Formula & Symmetry & Theory & Remark & Net moment [μB/atom] \\
\hline
Mn$_{2}$AuS$_{3}$ & Ibam & r²SCAN & - & 0.00 \\
NiZn$_{2}$Al & P4/mmm & r²SCAN & - & 0.00 \\
CrRhSn2 & P4/mmm & r²SCAN & - & 0.00 \\
SrBeSi5 & Cmc21 & r²SCAN & - & 0.00 \\
LaNbS$_{4}$ & Fmm2 & r2SCAN+rVV10 & - & 0.00 \\
FePt2Cu & P4/mmm & r²SCAN & - & 0.00 \\
MgTi2VN4 & P2/c & r²SCAN & - & 0.00 \\
Pb5HfO8 & P2/m & r2SCAN+rVV10 & - & 0.00 \\
Li9MnF10 & Cmmm & HSE & - & 0.00 \\
MgMnFe4O8 & R3m & r2SCAN+U & - & 0.00 \\
Pr$_{5}$GdO$_{8}$ & P3m1 & r²SCAN & 4f moments left out & 0.00 \\
Cu2Se3 & Fdd2 & r²SCAN & - & 0.00 \\
Cs$_{2}$K$_{2}$Tc$_{2}$O$_{3}$(PO$_{4}$)$_{2}$ & R$\bar{3}$m & HSE & - & 0.00 \\
FeHfZrS$_{5}$ & P2$_{1}$/c & HSE06+D3 & - & 0.00 \\
GeTaN3 & I-4m2 & r²SCAN & the magnetic order is undecided & 0.04 \\
Na$_{2}$ZnSn & Cmcm & r²SCAN & - & 0.00 \\